Computed values

HSE06 predicts that Cs₂GeTe₃ in C2/m has a calculated Eg^dir of 1.65 eV, a calculated band gap in the presence of spin-orbit coupling of 1.49 eV, a volumetric mass density of 4.13 g/cm3 and a signed distance to the hull of all other phases (positive above) of 0 meV atom⁻¹.